DFT results

[TASK] SrZnS2O8 (P-3): m_e* = 0.65 m0
[DFT-PBEsol] Tl2NbSCl5 (I4mm): m_e* = 1.25 m0
[vdW-DF-C09] Al6P4SbAs (C222) (remark: doubtful): m_e* = 0.29 m0
[mBJ] Al4AsSb3 (Pc): m_e* = 0.17 m0
[DFT-r2SCAN] half-Heusler NbIrGe (F-43m): m_e* = 0.25 m0
[DFT-HSE06] CaGa2GeO6 (R-3): m_e* = 0.36 m0
[r2SCAN+D3(BJ)] C15H10O2 (P-1), pressure: 3 GPa (remark: doubtful): m_e* = 1.47 m0
[vdW-DF-cx] Cd3Zn2Se3Te2 (Cm), -2.25% strain along [100], no Poisson relaxation: m_e* = 0.07 m0
[DFT-r2SCAN] Sr2OTe (P4/nmm), pressure: 2 GPa: m_e* = 0.35 m0
[DFT-r2SCAN] Mg2La3LuO8 (Amm2): m_e* = 0.56 m0
[DFT-r2SCAN] palmierite-type strontium orthovanadate: m_e* = 2.21 m0
[DFT-r2SCAN] Y3Ta2N5O2 (I4/mmm): m_e* = 0.17 m0
[N12] C6Br6 (P2_1/c), under biaxial strain of -0.75% in the (100) plane: m_e* = 0.66 m0
[PBEsol+D3(BJ)] InGaSe2 (P3m1): m_e* = 0.09 m0
[DFT (LDA)] CdMnSe2 (Cm), under biaxial strain of -0.8% in the (001) plane: m_e* = 0.13 m0
[DFT-r2SCAN] SrBiFeSnO6 (R3) (remark: not the ground state; doubtful: two programs disagree under PBEsol): m_e* = 1.97 m0
[SOGGA] Sn3Sc2Se6 (P-31m) (remark: doubtful: the gap is so narrow that the bands may be inverted): m_e* = 0.43 m0
[AM05] Na4K2I5Cl (C2/m), lattice parameters set to Na4Ag2I5Cl values: m_e* = 0.32 m0
[DFT-r2SCAN] Sr2Bi2O2Se3 (C2/m): m_e* = 0.34 m0
[DFT-r2SCAN] InGaAl5P7 (R3m), under biaxial strain of +2% in the (0001) plane: m_e* = 0.35 m0
[DFT (LDA)] LiAsO2 (P21/m) (remark: doubtful: it relaxed to a cell whose proportions differ from the given one's by over 8%): m_e* = 0.80 m0
[mBJ] Hf2ZrSiO8 (Cmm2): m_e* = 1.23 m0
[HSE06+D3] SiCl4 (I-43m), at 1.5 GPa: m_e* = 0.65 m0
[DFT-PBEsol] calcite-type indium borate (R-3c), +2% strain along [1-100], no Poisson relaxation: m_e* = 0.43 m0
[WC] Ba2PbS3 (P-3m1): m_e* = 0.33 m0
[DFT (LDA)] C31H19N3 (Cc): m_e* = 5.87 m0
[rev-vdW-DF2] InBiSSe2 (P3m1) (remark: doubtful): m_e* = 0.16 m0
[GLLB-SC] BaGe3Te4 (Pm), under biaxial strain of -0.75% in the (100) plane: m_e* = 0.29 m0
[HSE06+D3(BJ)] C10H11NTe (P-1): m_e* = 2.16 m0
[rSCAN] C10H8N2 (P2_1/c), +2% uniaxial strain parallel to [001] (remark: doubtful): m_e* = 6.36 m0
[r2SCAN+D3(BJ)] RbMg4Bi3 (P4/mmm): m_e* = 0.37 m0
[vdW-DF-C09] BaLa2O4 (Cmcm), -0.75% uniaxial strain parallel to [100]: m_e* = 0.72 m0